DFT results

## boron phosphate (BPO4) (I-4, No. 82), temperature: 300, grain: 20
Boltzmann equation in PET-MAD, on a structure that the potential relaxed and DFT didn't results
mean LTC in 20 nm grains at 300 K from Boltzmann transport calculations using a machine-learned force field: 14.61 W/(m·K)

## LiMg4BN4 (P4/mmm, No. 123), temperature: 300, grain: 20
Boltzmann equation in PET-MAD, on a structure that the potential relaxed and DFT didn't results
mean LTC in 20 nm grains at 300 K from Boltzmann transport calculations using a machine-learned force field: 7.72 W/(m·K)

## ScAlO3 (C2/m), temperature: 300, grain: 20
Boltzmann equation in PET-MAD, on a structure that the potential relaxed and DFT didn't results
mean LTC in 20 nm grains at 300 K from Boltzmann transport calculations using a machine-learned force field: 8.52 W/(m·K)

## boron nitride (BN) (P63mc, No. 186), temperature: 300, grain: 20
Boltzmann equation in PET-MAD, on a structure that the potential relaxed and DFT didn't results
mean LTC in 20 nm grains at 300 K from Boltzmann transport calculations using a machine-learned force field: 12.33 W/(m·K)

## Mg4MnO5 (R-3m, No. 166), temperature: 300, grain: 20
Boltzmann equation in PET-OMat, on a structure that the potential relaxed and DFT didn't results
mean LTC in 20 nm grains at 300 K from Boltzmann transport calculations using a machine-learned force field: 8.20 W/(m·K)

## AlMoO3 (R3c, No. 161), temperature: 300, grain: 20
Boltzmann equation in PET-OMat, on a structure that the potential relaxed and DFT didn't results
mean LTC in 20 nm grains at 300 K from Boltzmann transport calculations using a machine-learned force field: 4.39 W/(m·K)

## lutetium borate (LuBO3) (R-3c, No. 167), temperature: 300, grain: 20
Boltzmann equation in PET-MAD, on a structure that the potential relaxed and DFT didn't results
mean LTC in 20 nm grains at 300 K from Boltzmann transport calculations using a machine-learned force field: 3.26 W/(m·K)

## gallium(III) nitride (GaN) (P63mc, No. 186), temperature: 300, grain: 20
Boltzmann equation in PET-MAD, on a structure that the potential relaxed and DFT didn't results
mean LTC in 20 nm grains at 300 K from Boltzmann transport calculations using a machine-learned force field: 21.05 W/(m·K)